Simulation summary

We ran r2SCAN meta-GGA on W3Al2GeSi3 in C2 and found that its real permittivity ε′ at 633 nm is 20 and its Im(ε) at 633 nm is 15.